Calculated properties

Si(111), with one H on each top Si atom, after adsorbing 6.9 H per nm², reaction H(g) → H(surface), 1.15 nm² cell | rev-vdW-DF2//r2SCAN+rVV10 (remark: r2SCAN+rVV10 missed its lab check on metals; a rebuilt layer, which a real surface needn't reach) | mean reaction energy between zero coverage and this coverage -2.29 eV
rearranged form of bare monoclinic HfO2(001), after replacing 0.9 O per nm² by S, reaction O(surface) + 1/2 S2(g) → S(surface) + 1/2 O2(g), 1.05 nm² cell | rev-vdW-DF2//r2SCAN+rVV10 (remark: not checked against measurements) | mean reaction energy between zero coverage and this coverage 1.37 eV
Al(100) slab, initially bare, with Cl surface coverage of 9.4 atoms per square nanometre, reaction Cl(g) → Cl(surface), 1.27 nm^2 surface supercell | rev-vdW-DF2//r2SCAN+rVV10 (remark: r2SCAN+rVV10 missed its lab check; a rebuilt layer, which a real surface needn't reach) | mean reaction energy between zero coverage and this coverage -3.64 eV
AlN(10-10), with one NH2 on each top Al and one H on each top N, after adsorbing 1.1 HCl per nm², reaction HCl(g) → HCl(surface, split or whole), 0.93 nm^2 surface supercell | r2SCAN+rVV10 (remark: not checked against measurements) | mean reaction energy between zero coverage and this coverage -1.59 eV
ML-MoS2 with a substitutional Cl density of 11.5 nm⁻² on S sites, reaction S(surface) + HCl(g) + 1/2 H2(g) → Cl(surface) + H2S(g), 1.40 nm^2 surface supercell | RPBE//r2SCAN+rVV10 (remark: not checked against measurements) | mean reaction energy between zero coverage and this coverage 1.19 eV | average ΔE of reaction over the coverage range from 8.6 per nm² to the present coverage 0.72 eV
initially bare Cu(110), after adsorbing 11.2 S per nm², reaction 1/2 S2(g) → S(surface), 0.72 nm² cell | r2SCAN+rVV10 (remark: this method missed its lab check; a rebuilt layer, which a real surface needn't reach) | mean reaction energy between zero coverage and this coverage -1.96 eV | average ΔE of reaction over the coverage range from 8.4 per nm² to the present coverage -0.93 eV
rearranged form of amorphous Si3N4 with F and NH, after replacing 5.2 N per nm² by 3 F each, reaction N(surface) + 3/2 F2(g) → 3 F(surface) + 1/2 N2(g), 1.16 nm² cell | rev-vdW-DF2//r2SCAN+rVV10 (remark: not checked against measurements; a rebuilt layer, which a real surface needn't reach; its edge-sharing tetrahedra may be unusually reactive; one patch of a glass that a learned potential made) | mean reaction energy between zero coverage and this coverage -10.37 eV
hydroxylated β-Ga2O3(010) (initially 5.8 terminal and 5.8 bridging OH/nm²) with 0.7 OH/nm² replaced by F, reaction OH(surface) + HF(g) → F(surface) + H2O(g), 1.37 nm^2 surface supercell | r2SCAN+rVV10 (remark: not checked against measurements) | mean reaction energy between zero coverage and this coverage -0.44 eV
Br/Ge(100), coverage 9.4 Br nm⁻², adsorbed on the clean p(2×2) buckled-dimer reconstruction, reaction Br(g) → Br(surface), 1.28 nm^2 surface supercell | RPBE//r2SCAN+rVV10 (remark: r2SCAN+rVV10 missed its lab check on metals; a rebuilt layer, which a real surface needn't reach) | mean reaction energy between zero coverage and this coverage -2.17 eV
Si0.5Ge0.5(100)-(2×1), with one H on each dimer atom, after adsorbing 6.5 O per nm², reaction 1/2 O2(g) → O(surface), 1.23 nm² cell | r2SCAN+rVV10 (remark: this method missed its lab check on metals; a rebuilt layer, which a real surface needn't reach; one random arrangement of the alloy) | mean reaction energy between zero coverage and this coverage -3.85 eV | average ΔE of reaction over the coverage range from 3.3 per nm² to the present coverage -3.84 eV
reconstructed hydroxylated (0001) surface of hexagonal La2O3 with 10.0 of its OH groups per nm² replaced by fluorine, reaction OH(surface) + 1/2 F2(g) → F(surface) + 1/2 O2(g) + 1/2 H2(g), 1.20 nm^2 surface supercell | RPBE//r2SCAN+rVV10 (remark: not checked against measurements; a rebuilt layer, which a real surface needn't reach) | mean reaction energy between zero coverage and this coverage -1.18 eV
fluorinated MgO(111) with 13.1 bridging F atoms per nm², in which 3.3 O atoms per nm² are then each replaced by 2 F, reaction O(surface) + 2 HF(g) → 2 F(surface) + H2O(g), 0.92 nm^2 surface supercell | rev-vdW-DF2//r2SCAN+rVV10 (remark: not checked against measurements; a rebuilt layer, which a real surface needn't reach) | mean reaction energy between zero coverage and this coverage -1.34 eV | average ΔE of reaction over the coverage range from 2.2 per nm² to the present coverage -2.23 eV